Calculated properties

RPBE on r2SCAN geometries gives Cu diffusion via vacancies in Ru2Al3 [I4/mmm] (on Al's site, paired with a vacancy of Al, rich limits set by the pure elements or spontaneous vacancies, ignoring other compounds) (remark: the same calculation in r2SCAN missed its lab check; an upper bound; diffusion in real samples may be far faster) a diffusion activation energy at the equilibrium vacancy concentration under Ru-rich conditions of 2.55 eV and a diffusion activation energy at the equilibrium vacancy concentration under Al-rich conditions of 3.67 eV.